First-principles data

crystal	case	method	remark	transition level above valence band of bixbyite In2O3 (+1/0) [eV]
oxygen vacancy complexed with 2 H in the vicinity of the interface of amorphous Al$_{2}$O$_{3}$ with bixbyite-type In$_{2}$O$_{3}$(001)	0.1 Å deep in a-Al$_{2}$O$_{3}$, measured from interface 1	HSE06	one site in one model; a metastable level; this method missed its lab check	1.14